First-principles data

With r2SCAN+rVV10, we obtain for one NH3 molecule in a-As2Se3 (guest in the most stable position of one cell, its centre 1.93 Å from the nearest atom of the empty glass, nearest guest–host pair N–As at 2.05 Å) (remark: not checked against measurements; a learned potential made the glass; bonds of the glass change) a ΔE_sol (free gas → dissolved state, negative if exothermic) of -0.74 eV and a zero-point correction to the dissolution energy of 0.12 eV. With PBEsol on r2SCAN geometries, we obtain for an extra Y atom in amorphous In2O3 (charge +3, Fermi level at mid-gap, mean over cells' lowest sites) (remark: not checked against measurements; a learned potential made the glass) an incorporation energy with respect to bulk Y of -8.66 eV and a solution energy with a gas-phase Y atom as reference of -13.27 eV. Calculations on Re at an interstitial site in Al1 C1 Ta2 (space group #194) with RPBE on r2SCAN geometries (remark: not checked against measurements) yield an E_sol(Re) vs. bulk Re of 2.24 eV. With r2SCAN+rVV10 on rescaled r2SCAN geometries, we obtain for one Br atom captured by the Zr monovacancy in zirconium nitride (ZrN) (space group #225) (Br neighbouring 6 N and 4 Zr, vacancy creation included, Br from HBr precursor giving off H2, Zr removed to its elemental phase) (remark: not checked against measurements) a solution energy without ZPE correction of 7.30 eV and a solution energy including r2SCAN zero-point energy of 7.31 eV. With PBEsol on r2SCAN geometries, we obtain for Sb on Al's site in Ti2AlN (space group P63/mmc) (remark: not checked against measurements) a solution energy of Sb relative to bulk Sb and bulk Al of -0.11 eV. With PBEsol on r2SCAN geometries, we obtain for Nb on Si's site in ZrSi2 (space group Cmcm) (the lowest of the inequivalent sites, rich limits set by the pure elements or spontaneous vacancies, ignoring other compounds) (remark: not checked against measurements) a dissolution energy of Nb from bulk Nb (Zr-rich) of 0.50 eV and a dissolution energy of Nb from bulk Nb (Si-rich) of 1.63 eV. With optB86b-vdW on r2SCAN geometries, we obtain for an In substitutional on C in tantalum hemicarbide (Ta2C) (space group #164) (element-rich limits at μi = μi(pure element) or where a vacancy formation energy reaches zero, other compounds neglected) (remark: not checked against measurements) a dissolution energy of In from bulk In (Ta-rich) of 7.48 eV and a dissolution energy of In from bulk In (C-rich) of 9.47 eV. With PBEsol on r2SCAN geometries, we obtain for interstitially incorporated Rh in amorphous ZrO2 (total charge -1, EF halfway between the band edges, sample mean over cells with the metal at each cell's lowest-energy site) (remark: not checked against measurements; a learned potential made the glass) an incorporation energy with respect to bulk Rh of 3.05 eV and a solution energy with a gas-phase Rh atom as reference of -3.62 eV. With r2SCAN+rVV10 on rescaled r2SCAN geometries, we obtain for Cl at an interstitial site in molybdenum mononitride (MoN) (space group #62) (most stable configuration, Cl chemical potential from HCl (reactant) and H2 (product)) (remark: not checked against measurements; the defect's cell may have distorted, which slightly raises its energy; the small cell strains the interstitial, raising its energy) a solution energy without ZPE correction of 6.66 eV and a solution energy including r2SCAN zero-point energy of 6.68 eV. Calculations on a Ge substitutional on Si in niobium disilicide (NbSi2) (space group #180) (element-rich limits at μi = μi(pure element) or where a vacancy formation energy reaches zero, other compounds neglected) with PBEsol on r2SCAN geometries (remark: not checked against measurements) yield a dissolution energy of Ge from bulk Ge (Nb-rich) of -0.57 eV and a dissolution energy of Ge from bulk Ge (Si-rich) of 0.42 eV. Calculations on N at an interstitial site in cobalt monosilicide (CoSi) (space group #198) (N incorporated from NH3 with loss of H2, at its preferred site coordinated to 2 Si and 3 Co) with r2SCAN+rVV10 on rescaled r2SCAN geometries (remark: not checked against measurements) yield a solution energy without ZPE correction of 3.82 eV and a solution energy including r2SCAN zero-point energy of 3.43 eV. With r2SCAN, we obtain for a vanadium substitutional on Ir in iridium monosilicide (IrSi) (space group #62) (remark: not checked against measurements) a solution energy of V relative to bulk V and bulk Ir of 0.62 eV. Calculations on a W substitutional on Si in titanium disilicide (TiSi2) (space group #63) (most favorable crystallographically distinct site) with r2SCAN (remark: not checked against measurements) yield a solution energy of W relative to bulk W and bulk Si of 1.77 eV. With RPBE on r2SCAN geometries, we obtain for interstitial Na in Mo2C (space group Pbcn) (remark: not checked against measurements) an E_sol(Na) vs. bulk Na of 6.75 eV. With PBEsol on r2SCAN geometries, we obtain for interstitial Ta in V2AlC (space group P63/mmc) (remark: not checked against measurements; it pushes an atom of V off its site) an E_sol(Ta) vs. bulk Ta of 4.25 eV. Calculations on a Sb substitutional on Si in pentatitanium trisilicide (Ti5Si3) (space group #193) with PBEsol on r2SCAN geometries (remark: not checked against measurements) yield a solution energy of Sb relative to bulk Sb and bulk Si of 0.96 eV. Calculations on a La substitutional on Ni in nickel disilicide (NiSi2) (space group #225) with optB86b-vdW on r2SCAN geometries (remark: not checked against measurements) yield a solution energy of La relative to bulk La and bulk Ni of 5.18 eV. With r2SCAN, we obtain for interstitially incorporated Zr in amorphous MoN (optimized from starting points in the largest free-volume pockets, avg. over sites) (remark: not checked against measurements; a learned potential made the glass; the glass settled further at some sites) an incorporation energy with respect to bulk Zr of -2.62 eV. Calculations on B at an interstitial site in ditantalum nitride (Ta2N) (space group #162) (stablest configuration, B reservoir: α-rhombohedral B) with PBEsol on rescaled r2SCAN geometries (remark: not checked against measurements; the lowest interstitial has a host atom off its site, which may take a high barrier to reach; in the undisturbed crystal it would dissolve less, bind to vacancies more strongly and perhaps move faster) yield a solution energy without ZPE correction of 0.20 eV. Calculations on interstitially incorporated In in amorphous Ti35Al15N50 (optimized from starting points in the largest free-volume pockets, avg. over sites) with PBEsol on r2SCAN geometries (remark: not checked against measurements; a learned potential made the glass) yield an incorporation energy with respect to bulk In of 1.99 eV. With r2SCAN, we obtain for Pt on Sc's site in ScAl (space group Pm-3m) (remark: not checked against measurements; may not be converged with the cell's size) a solution energy of Pt relative to bulk Pt and bulk Sc of -0.76 eV. With PBE0-D3(BJ) on r2SCAN+rVV10 geometries, we obtain for one He atom in amorphous GeSe (at one cell's lowest site, centred 2.96 Å from the nearest atom of the undisturbed glass, closest contact He to Se 3.08 Å) (remark: not checked against measurements; a learned potential made the glass) a ΔE_sol (free gas → dissolved state, negative if exothermic) of 0.05 eV. With r2SCAN+rVV10, we obtain for one N2 molecule in a-WO3 (guest in the most stable position of one cell, its centre 2.48 Å from the nearest atom of the empty glass, nearest guest–host pair N–W at 2.66 Å) (remark: not checked against measurements; a learned potential made the glass; bonds of the glass change; its cells are open ones, with large voids; counted from a lower form of the glass) a ΔE_sol (free gas → dissolved state, negative if exothermic) of -0.33 eV and a zero-point correction to the dissolution energy of 0.05 eV. With PBEsol on rescaled r2SCAN geometries, we obtain for O at an interstitial site in tantalum disilicide (TaSi2) (space group #180) (most stable configuration, O chemical potential from H2O (reactant) and H2 (product)) (remark: not checked against measurements) a solution energy without ZPE correction of 2.54 eV and a solution energy including r2SCAN zero-point energy of 2.33 eV. Calculations on substitutional Sc in iridium (Ir) (space group #225) with PBEsol on r2SCAN geometries (remark: not checked against measurements) yield an E_sol(Sc) vs. bulk Sc of -2.27 eV. Calculations on an Os substitutional on N in tungsten mononitride (WN) (space group #221) with r2SCAN (remark: not checked against measurements) yield a solution energy of Os relative to bulk Os and N2 of 3.38 eV. With PBEsol on rescaled r2SCAN geometries, we obtain for one P atom captured by the Al monovacancy in Al1 N2 Ti1 (space group #141) (P coordinated by 3 N, one Ti_Al antisite, vacancy formation included, P from PH3 releasing H2, removed Al referenced to elemental Al) (remark: not checked against measurements) a solution energy without ZPE correction of 4.21 eV and a solution energy including r2SCAN zero-point energy of 4.04 eV. Calculations on Mg at an interstitial site in Al1 C1 Ti2 (space group #194) with optB86b-vdW on r2SCAN geometries (remark: not checked against measurements; it pushes an atom of Al off its site) yield an E_sol(Mg) vs. bulk Mg of 1.88 eV. With r2SCAN, we obtain for P at an interstitial site in tantalum nitride (TaN) (space group #189) (kick-out geometry (lowest energy), P in the N site with the ejected N nearby, neighbours of P: 5 N, 5 Ta, host N moved off lattice positions, P2(g) reference) (remark: not checked against measurements; the small cell strains the interstitial, raising its energy) a solution energy without ZPE correction of 3.85 eV and an E_sol (with ZPE) of 3.92 eV. With RPBE on r2SCAN geometries, we obtain for interstitially incorporated W in amorphous TiB2 (optimized from starting points in the largest free-volume pockets, avg. over sites) (remark: not checked against measurements; a learned potential made the glass; the glass settled further at some sites; an estimate, as the glass settled further at some sites) an incorporation energy with respect to bulk W of -0.21 eV. With RPBE on r2SCAN geometries, we obtain for a Pd substitutional on Mo in molybdenum monocarbide (MoC) (space group #187) (remark: not checked against measurements) a solution energy of Pd relative to bulk Pd and bulk Mo of 3.13 eV. Calculations on Nb on Si's site in Mo3Si (space group Pm-3n) (rich limits set by the pure elements or spontaneous vacancies, ignoring other compounds) with PBEsol on r2SCAN geometries (remark: not checked against measurements) yield a dissolution energy of Nb from bulk Nb (Mo-rich) of 0.95 eV and a dissolution energy of Nb from bulk Nb (Si-rich) of 2.43 eV.